| formula | system | theory | remark | pre-modification mean ICOHP of the back bonds to O that survive, at surface Sr that becomes bonded to 1 added F [eV] | back-bond strength as mean ICOHP after modification, intact Sr–O bonds of surface Sr bonded to 1 added F [eV] |
|---|---|---|---|---|---|
| tetragonal SrTiO3(001) with TiO2 termination, initially bare, after uptake of 7.4 HF/nm² | 1.21 nm² cell | r2SCAN+rVV10 | a rebuilt layer, which a real surface needn't reach; from a provisional projection | -0.57 | -0.53 |